Co₃RhPt₁₂ [P4/mmm] by r2SCAN meta-GGA => nearest neighbours (Co–Pt) 2.72 Å, nearest neighbours (Pt–Pt) 2.73 Å, nearest neighbours (Rh–Pt) 2.74 Å
Sc₂Co₂Zn₁₅ [R3̄m] by r2SCAN meta-GGA => nearest neighbours (Co–Co) 2.42 Å, nearest neighbours (Zn–Zn) 2.48 Å, nearest neighbours (Sc–Co) 2.92 Å
Ag3NbI2F6 [C2/m] by r2SCAN meta-GGA => nearest neighbours (Nb–F) 1.91 Å, nearest neighbours (Ag–I) 2.70 Å
Zr4Ru2N [Fd-3m] by r2SCAN meta-GGA => nearest neighbours (Zr–N) 2.30 Å, nearest neighbours (Zr–Ru) 2.70 Å
Gd₃AlS₆ [Cmc2₁] by r2SCAN meta-GGA => nearest neighbours (Al–S) 2.25 Å, nearest neighbours (Gd–S) 2.70 Å
ScCoSi₃ [Cmmm] by r2SCAN meta-GGA => nearest neighbours (Co–Si) 2.17 Å, nearest neighbours (Sc–Si) 2.87 Å
SrPdAg [Cmcm] by r2SCAN meta-GGA => nearest neighbours (Pd–Ag) 2.82 Å, nearest neighbours (Sr–Pd) 3.00 Å
Ca₈P₅ [Amm2] by r2SCAN+rVV10 => nearest neighbours (Ca–P) 2.80 Å
Fe₆PdPt₅ [Immm] by r2SCAN meta-GGA => nearest neighbours (Fe–Pt) 2.67 Å, nearest neighbours (Fe–Pd) 2.68 Å
MoPd₂Ag [P4/mmm] by r2SCAN meta-GGA => nearest neighbours (Mo–Pd) 2.73 Å, nearest neighbours (Ag–Ag) 2.78 Å
La₅Re₂O₁₂ [C2/m] by r2SCAN meta-GGA => nearest neighbours (Re–O) 1.96 Å, nearest neighbours (La–O) 2.40 Å
La₃FeAu [C2/m] by r2SCAN meta-GGA => nearest neighbours (Fe–Fe) 2.41 Å, nearest neighbours (La–Fe) 2.95 Å, nearest neighbours (La–Au) 3.08 Å